Calculated properties

Q: What does DFT (r2SCAN) give for LiGe2 [F-43m]?
A: The D_calc is 4.28 g/cm³, the formation energy ΔE_cp relative to the most competing phases is 247 meV per atom, the cohesive energy (E_coh) is 3.07 eV/atom and the density of states at the Fermi level is 0.77 per eV per atom.

Q: What does DFT (r2SCAN) give for tetragonal Sr₅MnBi₃O [P4/nmm, #129]?
A: The D_calc is 6.10 g/cm³, the formation energy ΔE_cp relative to the most competing phases is 84 meV per atom, the cohesive energy (E_coh) is 3.51 eV/atom and the density of states at the Fermi level is 0.24 per eV per atom.

Q: What does DFT (r2SCAN) give for tetragonal Sr₂NiMoO₆?
A: The D_calc is 5.84 g/cm³.

Q: What does DFT (r2SCAN) give for ilmenite NiTiO₃ [R3̄, #148]?
A: The D_calc is 5.13 g/cm³, the formation energy ΔE_cp relative to the most competing phases is -7 meV per atom and the cohesive energy (E_coh) is 6.05 eV/atom.
In the lab, it shows a density of 5.08 g/cm³.

Q: What does DFT (r2SCAN) give for Tl7Sb6S13 [R-3]?
A: The D_calc is 6.19 g/cm³, the formation energy ΔE_cp relative to the most competing phases is 42 meV per atom, the cohesive energy (E_coh) is 3.00 eV/atom and the density of states at the Fermi level is 0.36 per eV per atom.

Task: estimate the DFT (PBE) result for scheelite NaReO₄.
Answer: D_calc 5.04 g/cm³, formation energy ΔE_cp relative to the most competing phases -180 meV per atom and cohesive energy (E_coh) 5.43 eV/atom
Experimentally, it has a density of 5.39 g/cm³ (298 K).

Q: What does DFT (r2SCAN) give for triclinic CuNiMn₆O₁₂ [P1, #1]?
A: The D_calc is 5.54 g/cm³, the formation energy ΔE_cp relative to the most competing phases is 27 meV per atom, the cohesive energy (E_coh) is 4.94 eV/atom and the density of states at the Fermi level is 0.43 per eV per atom.

Task: estimate the DFT (PBE) result for HfNi2ZnSb2 [R3m].
Answer: D_calc 9.01 g/cm³, formation energy ΔE_cp relative to the most competing phases -14 meV per atom, cohesive energy (E_coh) 4.16 eV/atom and density of states at the Fermi level 0.21 per eV per atom

Task: estimate the DFT (r2SCAN) result for monoclinic CaC₂ [C2/m, #12].
Answer: D_calc 2.18 g/cm³ and cohesive energy (E_coh) 5.89 eV/atom
In experiments on CaC2 (I4/mmm), the density is 2.222 g/cm³ (given as relative density).

Q: What does r²SCAN+rVV10 give for monoclinic Cs₃TlV₂O₆F₂ [Cm, #8] (spin polarization neglected)?
A: The D_calc is 4.83 g/cm³ and the cohesive energy (E_coh) is 4.92 eV/atom.

Q: What does DFT (r2SCAN) give for tetragonal Ba₂ZnF₆ [I4/mmm, #139]?
A: The D_calc is 5.56 g/cm³, the formation energy ΔE_cp relative to the most competing phases is 4 meV per atom and the cohesive energy (E_coh) is 4.87 eV/atom.

Task: estimate the DFT (r2SCAN) result for orthorhombic Li₄MnNiN₂ [Pmma, #51].
Answer: D_calc 3.29 g/cm³, formation energy ΔE_cp relative to the most competing phases 103 meV per atom, cohesive energy (E_coh) 3.41 eV/atom and density of states at the Fermi level 0.24 per eV per atom